First-principles data

P4O6S4 [R3c] by r2SCAN+rVV10 => energy of formation -1.3 eV/atom
ScSeCl [Pmmn] by r2SCAN+D4 => static permittivity 14
LuRhO3 perovskite by hybrid DFT (HSE06) => net moment 0.0 μB/atom
PtHgCd2 [I4/mmm] by DFT (r2SCAN) => net moment 0.0 μB/atom
NbSeCl [P6_3mc] by r2SCAN+D4 => energy of formation -1.3 eV/atom
Li2InPb [Fm-3m] by DFT (PBEsol) => theoretical band gap 0.0 eV
BiSiBr5 [P21/m] by r2SCAN+D4 => energy of formation -0.7 eV/atom
K2Ca2NF3 [R-3m] by GW (G₀W₀@r2SCAN) => theoretical band gap 3.4 eV
Li4CaSn4Te7 [P2_1/m] by an independent-particle absorption spectrum (r2SCAN+rVV10, shifted to HSE06's gap) => birefringence at 589 nm 0.944, refractive index at 589 nm 5.13, theoretical height of the onset of absorption above the band gap 0.19 eV
ordered Na0.5Li0.5Pb [R-3m] by r2SCAN+rVV10 => volume 26 Å³/atom
LiPb [R-3m] by r2SCAN+rVV10 => density 8.10 g/cm³, cohesive energy 2.67 eV/atom, states at Fermi level 0.172 per eV per atom
PbWO3(TeO3) [Cm] by DFT (r2SCAN) => electronic permittivity 4.87, lowest optical vibration at Γ 48 cm⁻¹, highest vibration at Γ, with the longitudinal shift 870 cm⁻¹